Compound, Space group, Theory, Result
Nb4Zn, Fmmm, r²SCAN, shear modulus 54.8 GPa; Young's modulus 148 GPa; Poisson ratio 0.35; density 8.39 g/cm³; hydrostatic bulk modulus 162 GPa; universal anisotropy index 0.19
C9H21ClF3N3Si, R3c, r2SCAN + SOC, r2SCAN gap with the coupling 5.82 eV